Crystal & Space group & Theory & Result \\
\hline
Pt2RhIn & I-4m2 & DFT (r2SCAN) & net moment 0.24 μB/atom \\
NbWMo$_{14}$ & P4/mmm & DFT (r2SCAN) & unscreened plasma energy of free electrons 7.13 eV; lowest plasmon 11.12 eV; sunlight absorbed by an opaque piece 34 %; daylight through a 10 nm film 14 %; width of hyperbolic range 0.00 eV; mean interband ε2 from 800 to 2500 nm 24 \\
N$_3$H & Cc & r2SCAN+rVV10 & electrons per atom (filled shells, N 2p) 3.2; band centre from the valence band top (filled shells, N 2p) -4.50 eV; electrons per atom (filled shells, H 1s) 0.6; band centre from the valence band top (filled shells, H 1s) -8.96 eV \\
ordered Ba$_{1.5}$Ca$_{0.5}$Si & Ibam & DFT (r2SCAN) & mean Bader basin volume (Ba) 33.9 Å³; mean Bader basin volume (Ca) 16.4 Å³; mean Bader basin volume (Si) 53.4 Å³ \\